formula  space group  method  remark  result
monoclinic Bi4Te5S  Cm  HSE06 + spin-orbit coupling  -  intrinsic S at 600 K -12 μV/K; intrinsic S at 900 K -7 μV/K
trigonal Ge3Te2Se  P3m1  r2SCAN + spin-orbit coupling  The undoped crystal's own electrons and holes change the coefficient by 10 μV/K or more up to 10¹⁸ per cm³ at 600 K and up to 10¹⁹ at 900 K, and the second set's often at heavier doping and lower temperature too. Those values, of which some even have their sign reversed, hang on the gap, and on giving electrons and holes the same relaxation time. r2SCAN usually makes a gap too narrow. HSE06 gives these bands a gap of 0.57 eV  thermopower S (undoped, a direction, 900 K) -35 μV/K
monoclinic TlBS3  P2_1/c  r2SCAN + spin-orbit coupling  -  intrinsic S(900 K) along the σ_max axis -176 μV/K; Seebeck coeff. (intrinsic, 3rd most conductive direction, 900 K) -16 μV/K
orthorhombic AuInSnS3  Cmcm  r2SCAN + spin-orbit coupling  The undoped crystal's own electrons and holes change the coefficient by 10 μV/K or more up to 10¹⁸ per cm³ at 900 K, and the second set's often at heavier doping and lower temperature too. Those values hang on the gap, and on giving electrons and holes the same relaxation time. r2SCAN usually makes a gap too narrow. HSE06 gives these bands a gap of 1.26 eV  intrinsic S at 900 K -9 μV/K
hexagonal LaPdP  P6_3/mmc  r2SCAN + spin-orbit coupling  The undoped crystal's own electrons and holes change the coefficient by 10 μV/K or more up to 10²⁰ per cm³ at 300 K, up to 10²¹ at 600 K and up to 10²¹ at 900 K, and the second set's often at heavier doping and lower temperature too. Those values, of which some even have their sign reversed, hang on the overlap, and on giving electrons and holes the same relaxation time. r2SCAN can close a real gap. HSE06 gives these bands no gap  intrinsic S at 600 K -6 μV/K; intrinsic S at 900 K -6 μV/K
trigonal HfAl4C4  P-3m1  r2SCAN + spin-orbit coupling  The undoped crystal's own electrons and holes change the coefficient by 10 μV/K or more up to 10²¹ per cm³ at 300 K, up to 10²¹ at 600 K and up to 10²¹ at 900 K, and the second set's often at heavier doping and lower temperature too. Those values, of which some even have their sign reversed, hang on the overlap, and on giving electrons and holes the same relaxation time. r2SCAN can close a real gap  intrinsic S at 900 K -1 μV/K
Tl3SbS4  P-1  r2SCAN + spin-orbit coupling  -  Seebeck coeff. (intrinsic, 3rd most conductive direction, 900 K) -126 μV/K
orthorhombic Zr2CuGe4  Cmcm  r2SCAN + spin-orbit coupling  The undoped crystal's own electrons and holes change the coefficient by 10 μV/K or more up to 10²¹ per cm³ at 300 K, up to 10²¹ at 600 K and up to 10²¹ at 900 K, and the second set's often at heavier doping and lower temperature too. Those values hang on the overlap, and on giving electrons and holes the same relaxation time  Seebeck tensor component Scc at 300 K without doping 4 μV/K; Seebeck tensor component Scc at 600 K without doping 4 μV/K; Seebeck tensor component Scc at 900 K without doping 5 μV/K